crystal; system; theory; remark; reaction energy, ΔE [eV]
As dangling bond (backed by two Ga and one As) near the interface of Al2O3 on As-terminated GaAs(001); 1.6 Å into the GaAs from interface 2, the lower As-terminated (001) face of GaAs against Al2O3, total charge 0, reaction: As-H → bare As + H in a nearby bond; r2SCAN; "one path at one site in one model; the bonds that change differ from those named; not checked against measurements"; -0.43
C_3≡Si• defect near the interface of SiO2 on the polar faces of 4H-SiC; 0.8 Å into the 4H-SiC from interface 1, the Si face, (0001), of 4H-SiC against SiO2, total charge 0, reaction: Si• + HF → Si-F + H; r²SCAN+rVV10; "one path at one site in one model; the released atom ends up bonded, not free; not checked against measurements"; -1.77